Calculated properties

According to r²SCAN+D3(BJ)-ATM, the (010) surface plane of zirconium dioxide (C2/m) (16.3 Å film) has an E_vac − E_CBM of 2.4 eV. When ZrO2 (phase not stated) is measured, the electron affinity is 2.5 eV.
At the HISS level, a sheet of SiP (R-3m) (1 layer) shows an E_vac − E_CBM of 3.9 eV.
According to SCAN+rVV10, InKBr3 (R3) (remark: doubtful: it includes the strain energy of another functional's geometry) has a heat of formation of -1.5 eV per atom.
At the PBEsol level, boron on the carbon site (next to 3 Mo and 1 Ta) in MoTaSiC3 (P3m1) (1 in 12) (remark: doubtful: the average over energy may be far from the value at the Fermi level itself, and can even change the other way) shows a near-Fermi-level density of states (DOS, window half-width ≈ 0.4 eV) of 0.432 states/eV per atom.
According to r²SCAN+SOC, a neutral gold monovacancy in GaAuY4O (P21/m) (28-atom cell) has a near-Fermi-level density of states (DOS, window half-width ≈ 0.4 eV) of 0.476 states/eV per atom.
According to PBEsol, the (100) surface of Sc5As4S (I4/m) (8.5 Å film) has a near-Fermi-level density of states (DOS, window half-width ≈ 0.2 eV) of 0.300 states/eV per atom.
At the PBEsol+DMFT level, MnSiGe (Fmm2) shows a max. long-lived d moment (PM state) of 0.977 μ_B, a highest instantaneous on-site magnetic moment of the d electrons of 2.043 μ_B and a ratio of the quasiparticle effective mass to the band mass of 3.059.
According to r²SCAN+D3(BJ), Sn3VSe8 (P-3m1) has an average volume per atom of 25 A^3/atom.
According to PBEsol, the (100) surface plane of NaRbS (P4/nmm) (11.6 Å film) has a theoretical energy gap of 1.9 eV.
At the mBEEF level, Sn4Te3Se (Pm-3m) (remark: doubtful: the cell and its end members may not have kept one structure) shows an excess enthalpy over a mechanical mixture of Fm-3m SnTe and Fm-3m SnSe of 21.80 meV/atom.
According to r²SCAN, a neutral gallium monovacancy (site 1 of 3) in Al2Ga3In2Sb7 (Imm2) (28-atom cell, from the pure elements) (remark: doubtful) has an E_form of 2.5 eV.
According to r²SCAN+D3(BJ), SnTeS4 (Pmn21) (remark: doubtful) has an electron band mass of 0.25 mₑ.
According to HSE06, carbon on the nitrogen site (site 5 of 5) in Al2In4N5P (P3m1) (1 in 15) has a theoretical highest occupied to lowest unoccupied eigenvalue gap of 0.000 eV.
At the r²SCAN level, zinc on the copper site (next to 8 Cu) in D03 AlCu3 (1 in 24) shows an a-axis lattice constant of 5.793 Å, an avg. dopant–NN distance (8 neighbors) of 2.513 Å and a relative variation of the volume per atom of 0.561 %.
According to PBEsol+DMFT, PdCo6 (P-3m1) has a max. long-lived d moment (PM state) of 1.067 μ_B and a highest instantaneous on-site magnetic moment of the d electrons of 1.707 μ_B.
At the PBEsol level, silver on the lead site (3-fold site) in red lead (Pb3O4) (1 in 12) shows a theoretical highest occupied to lowest unoccupied eigenvalue gap of 0.164 eV.
According to PBEsol, SnPtSe (Pca21) has a heat of formation of -0.6 eV per atom.
According to r²SCANh, phosphorus on the aluminum site in silver aluminum telluride (I-42d) (1 in 8) has a theoretical largest gap near E_F of 1.408 eV and a theoretical highest occupied to lowest unoccupied eigenvalue gap of 1.408 eV. Measurements on undoped AgAlTe2 (chalcopyrite, I-42d) find a band gap of 2.27 eV (300 K).
At the HISS level, molybdenum on the aluminum site in YAP (yttrium orthoaluminate) (1 in 8) (remark: doubtful: differences from other cells or methods may come from unequal k-meshes, smearings or other settings) shows a maximum atom-resolved spin moment of 1.868 μ_B.
At the MACE-MPA-0 (machine-learned potential) level, a neutral sulfur monovacancy (site 3 of 5) in Sn3TiS5Se3 (P1) (24-atom cell, from the pure elements) (remark: doubtful: it includes the strain energy of another functional's geometry) shows an E_form of 1.3 eV.
At the PET-OMat-S (machine-learned potential) level, Ga2BP3 (Cm) shows a Debye temperature from elastic wave velocities of 522.1 K.
According to HSE12s, a slab model of the (001) surface of Ir6TiMg5 (about 13 Å thick ({110} on the underlying cubic axes)) has a theoretical energy gap of 0.0 eV.
According to r²SCAN, Ga4Mo3 (Immm) has a near-Fermi-level density of states (DOS, window half-width ≈ 0.4 eV) of 0.531 states/eV per atom.
According to WC, Ag4Pd2Ni2Mg (Immm) has a theoretical energy gap of 0.0 eV.
According to vdW-DF-C09, indium on the gallium site in GaRhV2 (I4/mmm) (1 in 8) (remark: doubtful: it includes the strain energy of another functional's geometry) has a substitution energy of 1.4 eV.
According to LDA, BiMgBaH (P3m1) (remark: doubtful: it includes the strain energy of another functional's geometry) has a heat of formation of -0.7 eV per atom.
At the PBEsol level, the (100) surface plane of FeCuCa2O3Se (P4/nmm) (9.5 Å film) shows an electron work function of 3.6 eV.
According to PBEsol, the (001) surface plane of ZnMg3Ca (P21/m) (7.8 Å film) has an electron work function of 3.2 eV.
At the r²SCAN level, Se substituting for N in AgCNS (Pnnm) (1 in 8) shows a substitution energy of 1.9 eV.
According to LDA, NbSn2PtTe4Se4 (P2/m) (remark: doubtful: it includes the strain energy of another functional's geometry) has an excess enthalpy over a mechanical mixture of P2/m NbSn2PtTe8 and P2/m NbSn2PtSe8 of 3.006 meV/atom.
According to r²SCAN+rVV10, AlFeBi2O6 (R-3) (remark: not the ground state) has a maximum atom-resolved spin moment of 4.060 μ_B.
At the SCAN level, the (11-20) surface plane of SnPb2SeTe2 (P3m1) (11.1 Å film) shows a theoretical energy gap of 0.8 eV.